We ran DFT-LDA on the titanium manganese arsenide TiMnAs [P-62m, hexagonal] (spins up-up-down) (remark: doubtful: the average over energy may be far from the value at the Fermi level itself, and can even change the other way) and found that its density of states N(E) averaged over approximately E<sub>F</sub> ± 0.2 eV is 0.615 states/eV per atom.

We ran WC on intermetallic Co<sub>3</sub>Ni [P-6m2, hexagonal] (+1% biaxial strain in the (0001) plane, other dimensions held) and found that its density of states N(E) averaged over approximately E<sub>F</sub> ± 0.2 eV is 0.993 states/eV per atom, its Fermi-surface average of v<sub>F</sub> is 2.972 10⁵ m/s, its DOS spin polarization near E<sub>F</sub> is -68.48 % and its largest single-site spin moment (m<sub>max</sub>) is 1.698 Bohr magnetons.

We ran r2SCAN meta-GGA on EuMg2Au2 [I4/mmm] and found that its density of states N(E) averaged over approximately E<sub>F</sub> ± 0.2 eV is 0.786 states/eV per atom, its DOS spin polarization near E<sub>F</sub> is 46.76 % and its largest single-site spin moment (m<sub>max</sub>) is 6.525 Bohr magnetons.

When Ge<sub>2</sub>Te<sub>3</sub> [P-31m, trigonal] (+1% uniaxial strain along [0001]) is calculated with r²SCAN+rVV10, the density of states N(E) averaged over approximately E<sub>F</sub> ± 0.2 eV is 0.363 states/eV per atom, the strain energy is 0.228 meV/atom and the longitudinal stress in uniaxial tension (+) or compression (−) is 0.268 GPa.

We ran mBEEF on Hf2PtNi [P21/m] and found that its density of states N(E) averaged over approximately E<sub>F</sub> ± 0.2 eV is 0.536 states/eV per atom.

We ran DFT (PBEsol) on intermetallic UCoGa<sub>5</sub> [P4/mmm, tetragonal] (+1.5% biaxial strain in the (001) plane) and found that its density of states N(E) averaged over approximately E<sub>F</sub> ± 0.2 eV is 0.622 states/eV per atom, its strain energy is 5.039 meV/atom and its ⟨σ<sub>∥</sub>⟩ (tension positive) is 3.215 GPa.

We ran r2SCAN meta-GGA on Ir4Cd3Si [I4/mmm] and found that its density of states N(E) averaged over approximately E<sub>F</sub> ± 0.2 eV is 0.316 states/eV per atom, its shear modulus (VRH average) is 49.14 GPa, its E<sub>Hill</sub> is 136.2 GPa, its single-crystal elastic constant C11 is 306.2 GPa, its single-crystal elastic constant C12 is 138.4 GPa and its single-crystal elastic constant C13 is 167.2 GPa.

When LuScSi [I4/mmm] (-3% biaxial strain in the (001) plane) is calculated with r2SCAN meta-GGA, the density of states N(E) averaged over approximately E<sub>F</sub> ± 0.2 eV is 1.046 states/eV per atom and the ⟨σ<sub>∥</sub>⟩ (tension positive) is -5.536 GPa.

When intermetallic Ni<sub>3</sub>Ga [I4/mmm, tetragonal] is calculated with WC, the density of states N(E) averaged over approximately E<sub>F</sub> ± 0.2 eV is 1.252 states/eV per atom and the Fermi-surface average of v<sub>F</sub> is 1.875 10⁵ m/s.

When HfS<sub>4</sub>Sb [C2/m, monoclinic] is calculated with HSE06+D3(BJ), the density of states N(E) averaged over approximately E<sub>F</sub> ± 0.2 eV is 0.224 states/eV per atom.

When the manganese silicide Mn<sub>3</sub>Si [P6<sub>3</sub>/mmc, hexagonal] (on the lattice of Mn3Ge) is calculated with r2SCAN meta-GGA, the density of states N(E) averaged over approximately E<sub>F</sub> ± 0.2 eV is 0.699 states/eV per atom, the DOS spin polarization near E<sub>F</sub> is -27.26 % and the largest single-site spin moment (m<sub>max</sub>) is 3.509 Bohr magnetons. In experiments on unstrained Mn3Si (Heusler type, Fm-3m), the ordered moment is 0.2 μB (for Mn, Mn II site, approximate).

We ran DFT-LDA on Ag5Zn2 [I4/mmm] and found that its density of states N(E) averaged over approximately E<sub>F</sub> ± 0.2 eV is 0.270 states/eV per atom.

When intermetallic Pd<sub>2</sub>Ni<sub>3</sub>In<sub>2</sub> [C2/m, monoclinic] (+3% shear strain between [100] and [010]) is calculated with HSE06 hybrid DFT, the density of states N(E) averaged over approximately E<sub>F</sub> ± 0.2 eV is 0.390 states/eV per atom, the strain energy is 2.367 meV/atom and the tangential stress is 1.791 GPa.

When intermetallic YbFeIn<sub>5</sub> [P4/mmm, tetragonal] is calculated with DFT (PBEsol) (remark: not the ground state; doubtful), the density of states N(E) averaged over approximately E<sub>F</sub> ± 0.2 eV is 0.739 states/eV per atom.

We ran TM on NiAgPd2In2 [P3m1] (+2% biaxial strain in the (11-20) plane) and found that its density of states N(E) averaged over approximately E<sub>F</sub> ± 0.2 eV is 0.464 states/eV per atom.

We ran r2SCAN meta-GGA on FeTlAl [I4mm] (on the lattice of FeGeAl) and found that its density of states N(E) averaged over approximately E<sub>F</sub> ± 0.2 eV is 0.469 states/eV per atom and its Fermi-surface average of v<sub>F</sub> is 1.328 10⁵ m/s.